Task: estimate the r2SCAN meta-GGA result for LaPdAl3 (112) in I4mm, tetragonal.
Answer: surface formation energy 1.24 J m-2

Task: estimate the r2SCAN+U result for SrV3O9 in C222_1, orthorhombic.
Answer: mass density 2.89 g/cm^3 and decomposition energy ΔEd (compound minus competing phases) 122 meV per atom

Task: estimate the r2SCAN meta-GGA result for La2O in P4/mmm, tetragonal.
Answer: magnetization M 0.00 μ_B/atom

Q: What does r2SCAN meta-GGA give for Heusler Ni2FeAl?
A: The enthalpy of formation is -0.35 eV atom⁻¹.

Task: estimate the PBEsol+DMFT at 600 K, paramagnetic result for Na2Ti4O9 in C2/m.
Answer: highest DMFT-calculated instantaneous local moment along the quantization axis 1.20 μB and largest screened local moment along one axis from paramagnetic DMFT 0.00 μB

Q: What does r2SCAN+rVV10 give for Ag2ZnSnTe4 in I-4?
A: The enthalpy of formation is -0.23 eV atom⁻¹.

Q: What does r2SCAN meta-GGA give for RhSn2 in I4/mcm, tetragonal?
A: The magnetization M is 0.00 μ_B/atom.

Q: What does r2SCAN meta-GGA give for Al2CTe (103) in I-42d, tetragonal?
A: The surface formation energy is 1.12 J m-2.

Task: estimate the evGW0 result for KZnAs in P6_3/mmc, hexagonal.
Answer: theoretical band gap 1.47 eV

Task: estimate the r2SCAN meta-GGA result for BaPd2Sb2 (103) in P4/nmm, tetragonal.
Answer: surface formation energy 0.65 J m-2

Task: estimate the GW (G₀W₀@r2SCAN) result for Ru2Ge3 in P-4c2.
Answer: theoretical band gap 0.79 eV
As measured, Ru2Ge3 (P-4c2) has a band gap of 0.34 eV (tetragonal (high-temperature), high-temperature phase, from resistivity, resistivity vs temperature).

Q: What does r2SCAN+U give for FeCrTeO6 in P4_2nm, tetragonal?
A: The enthalpy of formation is -1.71 eV atom⁻¹.